When the (100) surface of ZrO2 (P42/nmc) (5.4 Å film) is calculated with vdW-DF, the calculated lowest direct band-gap energy E$_{dir}$ is 2.511 eV. In the lab, ZrO2 (tetragonal, P42/nmc) shows a smallest direct gap of 5.87 eV (film, nanostructure, 5 nm layers in Al2O3 nanolaminate, Al2O3 absorption subtracted, optical transmission and reflection).

When a (11$\bar{2}$0)-oriented B$_{2}$NP surface (#160) (film thickness 7.3 Å) is calculated with HSEsol, the electron affinity is 4.48 eV.